According to rev-vdW-DF2, adsorbed cyclo[CH2CH2CH2CH2CH2CH2] on the Si-terminated Mo5Si3(110) surface has a vibrational zero-point energy change accompanying adsorption of 0 eV, a q_ads (Bader) of -0.07 e, a work function shift on adsorption at 1 adsorbate per 1.01 nm² of -0.17 eV and a highest unscaled harmonic adsorbate frequency ω_max of 2955 1/cm.